r2SCAN run on ZnMnHfS4 in Imma, (101) surface, terminated by half a plane of Mn over Zn finished: outer atoms move out from slab middle (Mn) = -0.53 Å
r2SCAN run on HfTi2Pt4Sb4 in I-42m, (001) surface, ending in half a plane of Pt over HfSb2, from the bulk band edges finished: electron affinity = 3.92 eV
r2SCAN+rVV10 run on patronite VS4 in C2/c, (10-1) surface, terminated by S (out of 3 S) over 2 S (out of 3 S) and S, from the bulk band edges finished: ionization energy = 5.29 eV
r2SCAN run on Y3ScAg4 in P4/mmm, (001) surface, ending in Ag over Y and Ag finished: work function = 3.97 eV
r2SCAN with HSE06 band edges run on titanite-type CaAlTaO5, substitutional Mn on the Ta site finished: zero phonon line (hole capture at charge -2) = 3.85 eV, relaxation energy (hole capture at charge -2) = 1.29 eV, mean phonon energy (hole capture at charge -2) = 74 meV, lower bound on the Huang Rhys factor (hole capture at charge -2) = 17.4, classical barrier to nonradiative capture (hole capture at charge -2) = 1.26 eV, emission peak if radiative (hole capture at charge -2) = 2.56 eV
HSE06 run on SrCu(OH)4·H2O in P2/c, (100) surface, terminated by H over H and O, from the bulk band edges finished: electron affinity = 1.73 eV
r2SCAN run on Ti2CrRh in P4/mmm, (001) surface, terminated by half a plane of Rh over Ti finished: outer atoms move out from slab middle (Rh) = -0.27 Å
DD-RSH-CAM run on orthorhombic-II HfO2, O vacancy, 4c lattice site at (0.48, 0.25, 0.84) in reduced coordinates (remark: further charges may be stable) finished: transition level above valence band (+2/0) = 4.19 eV, transition level below conduction band (+2/0) = 1.47 eV
r2SCAN with HSE06 band edges run on cubic antiperovskite Ca3GeO, substitutional Tm on the Ca site (remark: 4f levels left out) finished: transition level above valence band (+1/0) = 0.48 eV, transition level below conduction band (+1/0) = 0.00 eV
HSE06 run on Li2CuO2 in C2/m, (001) surface, terminated by Li over O, from the bulk band edges finished: ionization energy = 4.21 eV
r2SCAN+rVV10 with HSE06 band edges run on TiF4 in Pnma, substitutional Ta on the Ti site, 4c lattice site at (0.07, 0.25, 0.14) in reduced coordinates (remark: further charges may be stable; Its formation energy is below zero at every Fermi level, so either the crystal takes up this defect in bulk, or a competing phase that would limit it isn't listed) finished: unpaired electrons (charge +1) = 0.00, unpaired electrons (charge 0) = 1
r2SCAN run on Y3GaO in Cmcm, (130) surface, terminated by Ga over Y finished: work function = 3.22 eV
r2SCAN run on trirutile CuTa2O6, (001) surface, terminated by half a plane of CuO2 over TaO2 finished: tensile surface stress averaged over directions = -0.8 N/m
r2SCAN with HSE06 band edges run on Nb2O2(SO4)3 in Pna21, O vacancy, position 4a, x/a = 0.12, y/b = 0.65, z/c = 0.23 finished: unpaired electrons (charge +2) = 0.00, unpaired electrons (charge +1) = 1, unpaired electrons (charge 0) = 2
r2SCAN run on rutile GeO2 in P42/mnm, Si on Ge's site next to a vacancy of Ge (remark: Si_Ge–v_Ge(+2) can rearrange into a lower defect; Si_Ge–v_Ge can rearrange into a lower defect) finished: metastable transition level above valence band (+2/+1) = -0.47 eV
r2SCAN with HSE06 band edges run on BaGeOF4 in Pbcm, substitutional N on the O site finished: transition level above valence band (+1/0) = 0.68 eV, transition level below conduction band (+1/0) = 5.60 eV, transition level above valence band (0/-1) = 3.12 eV, transition level below conduction band (0/-1) = 3.16 eV